Computed values

compound	symmetry	case	method	remark	result
ordered W$_{0.75}$Mo$_{0.25}$O$_{3}$	Pmmm, No. 47	-	PBE0@PBE	-	computed smallest direct gap 2.575 eV
Cr$_{2}$Fe$_{2}$C	P4/mmm, No. 123	under uniaxial strain of -1% in the [001] direction	DFT (LDA)	doubtful: the average over energy may be far from the value at the Fermi level itself, and can even change the other way	density of states within about 0.2 eV of the Fermi level 0.903 states/eV per atom
ordered HfSi$_{0.75}$Ge$_{0.25}$	Cmmm, No. 65	-	PET-OMAD-S (machine-learned potential)	-	volume 17.5 Å³/atom
AuCl	-	two-dimensional structure, biaxially strained in plane by +0.5%	WC	-	hole mass (harmonic mean over directions) 0.543 m_e
GdLuO$_{3}$	P3m1, No. 156	-	DFT-PBEsol	-	hole mass (harmonic mean over directions) 0.896 m_e; largest spin moment on one atom 6.772 μB
VPd$_{3}$	Fmmm, No. 69	-	DFT-PBE	-	lattice constant a 5.474 Å; lattice constant b 5.484 Å; lattice constant c 7.848 Å; density 10.44 g/cm³; mean distance to the nearest neighbour 2.737 Å
SnGe	R-3m	+1.5% biaxial strain in the (0001) plane	DFT-PBEsol	-	lattice constant a 4.388 Å; lattice constant c 21.00 Å; density 5.443 g/cm³; mean distance to the nearest neighbour 2.569 Å; shortest distance from Ge to its first shell of neighbours 2.465 Å; longest distance from Ge to its first shell of neighbours 2.673 Å
In$_{2}$NP	P3m1, No. 156	-0.8% biaxial strain parallel to (10$\bar{1}$0)	PET-OMat-S (machine-learned potential)	-	volume 20.8 Å³/atom
IrCu	Pm-3m	-	DFT-PBEsol	-	density 16.75 g/cm³; mean distance to the nearest neighbour 2.544 Å; lattice constant a 2.938 Å; shortest distance from Ir to another atom 2.544 Å
ordered In$_{0.5}$Al$_{0.5}$N	Cm, No. 8	+1.6% biaxial strain parallel to (001)	DFT-PBEsol	-	lowest optical phonon at the zone centre (negative if imaginary) 93.27 cm⁻¹
CaNb$_{2}$O$_{6}$	R3, No. 146	at the lattice parameters of PbNb$_{2}$O$_{6}$	HSE06@PBE	-	computed smallest direct gap 5.038 eV
ordered Cd$_{0.8}$Zn$_{0.2}$Te	Imm2, No. 44	-3% biaxial strain parallel to (001)	DFT-PBE	-	volume 33.6 Å³/atom